DFT results

With PBEsol, we obtain for SrRh3Sn2 [P6mm, hexagonal] a bulk modulus of 116 GPa.
Calculations on MgAg2Se4 [I4_1/a, tetragonal] with WC (remark: doubtful: it includes the strain energy of another functional's geometry) yield a ΔHf of -0.27 eV per atom.
Calculations on InGaB4N6 [Cm, monoclinic] with r2SCAN (remark: doubtful) yield an average ε∞ of 5.272 and a mean long-wavelength refractive index of 2.296.
With HISS, we obtain for VNbC2 [P-6m2] a lowest Γ-point phonon frequency excluding acoustic modes (imaginary reported as negative) of 295.8 cm-1.
With r2SCAN+SOC, we obtain for SnGeSeTe [R3m, rhombohedral] a cell volume per atom of 28.1 Å³/atom.
Calculations on IrO3 [R-3c] with r2SCAN+SOC yield a density of states within about 0.4 eV of the Fermi energy of 0.507 states/eV per atom.
Calculations on NbMoS4 [Pm, monoclinic] with r2SCAN+D3(BJ) yield a density of states within about 0.4 eV of the Fermi energy of 0.483 states/eV per atom and a largest normal-mode wavenumber at the simulation cell's Brillouin-zone center of 399.5 cm-1.
Calculations on Cd3Ga3As3SeS2 [Cm, monoclinic] with SevenNet-0 (machine-learned potential) (remark: without LO-TO splitting) yield a top zone-centre optical mode of 266 cm-1.
With vdW-DF3-opt2, we obtain for TaNbCo6 [Fm-3m] a cell volume per atom of 11.7 Å³/atom.
With HSEsol, we obtain for La3Au3Bi2SbH3 [R3, rhombohedral] a cell volume per atom of 20.9 Å³/atom.
Calculations on Cr8MgGa [P-1, triclinic] with SCAN (remark: doubtful: it includes the strain energy of another functional's geometry) yield a ΔE_mix vs. I4/m Cr4Mg and I4/m Cr4Ga of -6.313 meV atom⁻¹.
With PBEsol, we obtain for Al3TiRh4 [P4/mmm, tetragonal] (remark: without LO-TO splitting) a top zone-centre optical mode of 374 cm-1.
With SevenNet-0 (machine-learned potential), we obtain for ordered PbSi0.25Ge0.75 [P3m1, trigonal] (-2.25% biaxial strain in the (10-10) plane, other dimensions held) (remark: without LO-TO splitting) a top zone-centre optical mode of 297 cm-1.
Calculations on Mg2Cd2SeS3 [Pmm2, orthorhombic] with r2SCAN0 yield a computed energy gap of 2.76 eV.
With AM05, we obtain for Y2GaAlN4 [I-4, tetragonal] a direction-averaged hole mass mh (harmonic mean) of 1.139 m0.
Calculations on NaScAg2Cl6 [R3, rhombohedral] (+0.75% biaxial strain in the (0001) plane) with HSE06 yield a computed energy gap of 4.41 eV.
Calculations on Mg5PdIn [P4/mmm, tetragonal] with r2SCAN yield a ΔHf of -0.30 eV per atom.
Calculations on ZrFeRhGa [F-43m] (+1.5% biaxial strain in the (001) plane, other dimensions held) with PBEsol yield a lowest Γ-point phonon frequency excluding acoustic modes (imaginary reported as negative) of 177.7 cm-1.
Calculations on ordered GaAs0.5P0.5 [Cm, monoclinic] with r2SCAN yield a bulk modulus of 80 GPa.
With HSE06, we obtain for MgNi2Zn3 [P6/mmm] a lowest Γ-point phonon frequency excluding acoustic modes (imaginary reported as negative) of 38.85 cm-1.
Calculations on Co3CuAl2 [P4mm, tetragonal] (+3% biaxial strain in the (001) plane) with PBEsol yield a lattice strain Δd/d0 of the (001) planes of -4.107 %.
With r2SCAN, we obtain for Mg2Zn3S4Te [R3m, rhombohedral] (-1.5% biaxial strain in the (0001) plane) an E_strain of 3.930 meV atom⁻¹ and a ⟨σ∥⟩ (tension positive) of -1.902 GPa.
With r2SCAN, we obtain for InAl2BP4 [Amm2] a computed energy gap of 0.81 eV.
Calculations on NaAlS2 [R3m, rhombohedral] with PBEsol yield a Debye temperature ΘD from the average sound velocity of 455.1 K.
With LDA, we obtain for Co4Cu5 [I4/mmm, tetragonal] a density of states within about 0.2 eV of the Fermi energy of 0.902 states/eV per atom, a spin polarisation in the vicinity of the Fermi level of -62.33 % and a largest local magnetic moment (spin contribution) of 1.472 Bohr magnetons.
Calculations on Hf2SnGeO8 [C222, orthorhombic] with DD-PBE0 yield a computed energy gap of 5.61 eV.
Calculations on Ti3C2V [P6_3/mmc, hexagonal] with PBEsol yield a bulk modulus of 171 GPa.
With WC, we obtain for CaPdAgZn [R3m] a density of states within about 0.2 eV of the Fermi energy of 0.389 states/eV per atom and an average electron speed at the Fermi level of 8.192 10⁵ m/s.
With HSE06, we obtain for Nb7Cu [P4/mmm, tetragonal] a density of states within about 0.2 eV of the Fermi energy of 0.728 states/eV per atom.
With WC, we obtain for CsRb3H4Se4 [P1, triclinic] (-3% uniaxial strain along [100], other dimensions held) a computed min. direct gap of 2.602 eV.
Calculations on SrGe2Te3 [P-3m1] with PBEsol yield a direction-averaged hole mass mh (harmonic mean) of 0.234 m0, a GH of 31.97 GPa, a Young's modulus E in the Hill approximation of 78.33 GPa, an elastic constant C11 of 85.43 GPa and an elastic constant C12 of 17.22 GPa.
With PBEsol, we obtain for Sc2O2Se [P-3m1, trigonal] (-3% uniaxial strain along [0001], other dimensions held) a computed min. direct gap of 2.104 eV.